{"compound": "β-Si3N4", "space_group": "P63/m", "system": "interstitial N, net spin 1 μB at charge 0 and 0 μB at charge -1, in a metastable form at charge 0", "method": "HISS", "remark": "such values missed their lab check", "vertical emission energy if radiative (electron capture at charge 0) [eV]": 2.46, "vertical photoionization energy (electron release from charge -1) [eV]": 5.85, "vertical emission energy if radiative (hole capture at charge -1) [eV]": 0.78, "vertical photoionization energy (hole release from charge 0) [eV]": 4.16}
{"compound": "GaN", "system": "Pt incorporated on the Ga sublattice, net spin 2 μB at charge +1 and 3 μB at charge 0", "method": "DFT-r2SCAN", "remark": "such energies were too low in their lab check", "vertical emission energy if radiative (electron capture at charge +1) [eV]": 1.21, "vertical photoionization energy (electron release from charge 0) [eV]": 2.18, "vertical emission energy if radiative (hole capture at charge 0) [eV]": 0.18, "vertical photoionization energy (hole release from charge +1) [eV]": 1.15}
{"compound": "zincblende Si₀.₅Ge₀.₅", "system": "Nb incorporated on the Si sublattice, an ordered alloy, net spin 0 μB at charge +1 and 1 μB at charge 0", "method": "DFT-r2SCAN", "remark": "one charge would lose its carrier to a band; such energies were too low in their lab check", "vertical emission energy if radiative (electron capture at charge +1) [eV]": 0.43, "vertical photoionization energy (hole release from charge +1) [eV]": 0.34}
{"compound": "monoclinic HfO₂", "space_group": "P2₁/c", "system": "Nb incorporated on the Hf sublattice complexed with an O monovacancy, on the O site with 4 Hf neighbours at a mean 2.20 Å, net spin 2 μB at charge -1 and 1 μB at charge -2", "method": "HISS", "remark": "the host also self-traps holes; such values missed their lab check", "vertical emission energy if radiative (hole capture at charge -2) [eV]": 5.33}
{"compound": "4H-CSi", "space_group": "P6₃mc", "system": "Be incorporated on the Si sublattice complexed with the H interstitial, on the quasi-cubic site of Si, net spin 1 μB at charge 0 and 0 μB at charge -1, in a metastable form at charge -1", "method": "DFT-HSE06", "remark": "such energies were too low in their lab check", "vertical emission energy if radiative (electron capture at charge 0) [eV]": 2.42, "vertical photoionization energy (hole release from charge 0) [eV]": 0.72}
{"compound": "AlN", "system": "Ni incorporated on the Al sublattice, net spin 2 μB at charge +1 and 3 μB at charge 0", "method": "DD-r2SCAN", "remark": "such values missed their lab check", "vertical emission energy if radiative (electron capture at charge +1) [eV]": 5.52, "vertical photoionization energy (hole release from charge +1) [eV]": 1.12}
{"compound": "m-O₂Zr", "system": "Re incorporated on the Zr sublattice, net spin 2 μB at charge -1 and 1 μB at charge -2, in a metastable form at charge -2", "method": "DFT-HSE06", "remark": "one charge is never the lowest (negative U); the host also self-traps holes; such energies were too low in their lab check", "vertical emission energy if radiative (hole capture at charge -2) [eV]": 3.59}
{"compound": "Si", "system": "Cd interstitial, net spin 1 μB at charge +1 and 0 μB at charge 0, in a metastable form at charge 0", "method": "DFT-HSE06", "remark": "one charge is never the lowest (negative U); such energies were too low in their lab check", "vertical emission energy if radiative (electron capture at charge +1) [eV]": 0.22, "vertical photoionization energy (electron release from charge 0) [eV]": 0.24, "vertical emission energy if radiative (hole capture at charge 0) [eV]": 0.90, "vertical photoionization energy (hole release from charge +1) [eV]": 0.92}
{"compound": "α-quartz O₂Si", "system": "Re incorporated on the Si sublattice, net spin 1 μB at charge +2 and 2 μB at charge +1", "method": "HISS", "remark": "such values missed their lab check", "vertical emission energy if radiative (electron capture at charge +2) [eV]": 5.68, "vertical photoionization energy (electron release from charge +1) [eV]": 8.37, "vertical emission energy if radiative (hole capture at charge +1) [eV]": 0.60, "vertical photoionization energy (hole release from charge +2) [eV]": 3.30}
{"compound": "β-Ga₂O₃", "space_group": "C2/m", "system": "As incorporated on the O sublattice, on the O site with 3 Ga neighbours at a mean 1.91 Å, net spin 1 μB at charge +2 and 0 μB at charge +1, in a metastable form at charge +1", "method": "DD-r2SCAN", "remark": "one charge is never the lowest (negative U); the host also self-traps holes; such values missed their lab check", "vertical emission energy if radiative (hole capture at charge +1) [eV]": 1.74, "vertical photoionization energy (hole release from charge +2) [eV]": 4.08}